Computed values

According to WC, the (110) face of tetragonal Sc₄Y₅Mg (P4/mmm, No. 123) (slab thickness = 7.3 Å) (remark: doubtful: it includes the strain energy of another functional's geometry) has a γ_surf of 1.23 J/m². At the PBEsol+D3(BJ) level, the (100) face of wurtzite-derived Mg₂SbN₃ (slab thickness = 15.4 Å) (remark: doubtful: it includes the strain energy of another functional's geometry) shows a γ_surf of 1.72 J/m². According to HSE12s, the (001) face of orthorhombic Ga₆PdRu₅ (Immm, No. 71) (slab thickness = 19.1 Å) (remark: doubtful: it includes the strain energy of another functional's geometry) has a γ_surf of 2.14 J/m². According to r2SCAN, the (010) surface of Ca2ZnO3 (Immm) (14.0 Å film) has a γ_surf of 0.69 J/m². At the PBEsol level, the (100) surface of In4GeS3 (Pmmn) (11.1 Å film) shows a γ_surf of 0.32 J/m². According to r2SCAN, the (010) face of monoclinic ZrTl₂Se₃ (P2₁/m, No. 11) (slab thickness = 6.0 Å) has a γ_surf of 0.40 J/m². According to r2SCAN, the (110) face of tetragonal AgY₅ (P4/mmm, No. 123) (slab thickness = 10.0 Å) has a γ_surf of 0.96 J/m². According to PET-OMat-S (machine-learned potential), the (112̄0) face of hexagonal ordered Ba₀.₅Sr₀.₅Au₂ (P6/mmm, No. 191) (slab thickness = 7.1 Å) has a γ_surf of 0.60 J/m².